DFT results

- rhombohedral Cd6SSe5 (R3, No. 146), Au incorporated on the Cd sublattice (site 3 of 4), sublattice concentration 1/12: r2SCAN substitution energy 2.49 eV
- trigonal ZnCdSSe (P3m1, No. 156), Ga incorporated on the Cd sublattice (site 1 of 3), sublattice concentration 1/9: SevenNet-l3i5 (machine-learned potential) substitution energy -0.03 eV
- monoclinic GeSi3 (Pm, No. 6), P incorporated on the Si sublattice (site 2 of 9), sublattice concentration 1/18: PET-OMat-S (machine-learned potential) substitution energy 0.21 eV
- orthorhombic Al4InAs4Sb (Imm2, No. 44), Ga incorporated on the Al sublattice (site 2 of 4), sublattice concentration 1/12: PBEsol (remark: doubtful: it includes the strain energy of another functional's geometry) substitution energy 0.16 eV
- CaPbS2 (R-3m), Sc substituting for Ca, 1 in 7: PBEsol substitution energy 1.12 eV
- In3GaP4 (P-43m), Pb substituting for Ga, 1 in 4: r2SCAN+D3(BJ) (remark: doubtful: it includes the strain energy of another functional's geometry) substitution energy 1.93 eV
- Mo2S3Se (P3m1), N substituting for S (site 2 of 3), 1 in 12: PET-OMat-S+D3(BJ) (machine-learned potential) substitution energy 1.98 eV
- YScO3 (R32), F substituting for O (site 1 of 2), 1 in 18: PBEsol substitution energy 1.40 eV
- trigonal SnNbS2Se2 (P3m1, No. 156), Fe incorporated on the Nb sublattice, sublattice concentration 1/4: MACE-MPA-0 (machine-learned potential) (remark: doubtful: it includes the strain energy of another functional's geometry) substitution energy 1.89 eV
- trigonal Sn3SeTe2 (P-3m1, No. 164), N incorporated on the Se sublattice, sublattice concentration 1/4: PBEsol (remark: doubtful) substitution energy 2.37 eV
- rhombohedral PbSiC2 (R3m, No. 160), In incorporated on the Pb sublattice, at a (0001) biaxial strain of -1% (ordered structure's axes), site fraction 1/7: PET-OMat-S+D3(BJ) (machine-learned potential) substitution energy -0.88 eV
- Cs3RbBr2I2 (R-3m), Se substituting for I, 1 in 8: PBEsol substitution energy 2.73 eV